Calculated properties

MnCoAl12 in Amm2 by DFT (r2SCAN) -> nearest neighbours (Co–Al) 2.42 Å, nearest neighbours (Mn–Al) 2.44 Å
Ta2NiPd6 in Fmmm by DFT (r2SCAN) -> nearest neighbours (Ta–Pd) 2.61 Å, nearest neighbours (Ta–Ni) 2.65 Å
LaRu2PN in Cmcm by DFT (r2SCAN) -> nearest neighbours (Ru–N) 1.94 Å, nearest neighbours (Ru–P) 2.44 Å, nearest neighbours (La–N) 2.65 Å
SmCoAsO in P4/nmm by DFT (r2SCAN) -> nearest neighbours (Sm–O) 2.29 Å, nearest neighbours (Co–As) 2.30 Å
CuC10N2H8Cl4 in P-1 by r²SCAN+rVV10 -> nearest neighbours (H–C) 1.08 Å, nearest neighbours (N–C) 1.34 Å, nearest neighbours (C–C) 1.38 Å, nearest neighbours (C–Cl) 1.73 Å, nearest neighbours (N–Cu) 2.00 Å, nearest neighbours (Cu–Cl) 2.30 Å
CdAl3(BO3)4 in R32 by DFT (r2SCAN) -> nearest neighbours (B–O) 1.36 Å, nearest neighbours (Al–O) 1.86 Å, nearest neighbours (Cd–O) 2.35 Å
Sc2RuPd in P4/mmm by DFT (r2SCAN) -> nearest neighbours (Sc–Ru) 2.76 Å, nearest neighbours (Sc–Pd) 2.85 Å
Mg3NiIn in Pmma by DFT (r2SCAN) -> nearest neighbours (Mg–Ni) 2.62 Å, nearest neighbours (In–In) 2.99 Å
Cs4NaPu3Br12 in Im-3m by r²SCAN+rVV10 -> nearest neighbours (Na–Br) 2.89 Å, nearest neighbours (Pu–Br) 2.89 Å, nearest neighbours (Cs–Br) 4.09 Å
Ba8CuAu2 in C2/m by DFT (r2SCAN) -> nearest neighbours (Ba–Au) 3.25 Å, nearest neighbours (Ba–Cu) 3.26 Å
ZnIn14Sn in P4/mmm by DFT (r2SCAN) -> nearest neighbours (Zn–In) 3.19 Å, nearest neighbours (In–In) 3.23 Å, nearest neighbours (In–Sn) 3.28 Å
Zr2PdCu3Al2 in P3m1 by DFT (r2SCAN) -> nearest neighbours (Cu–Al) 2.52 Å, nearest neighbours (Pd–Al) 2.57 Å, nearest neighbours (Zr–Cu) 2.67 Å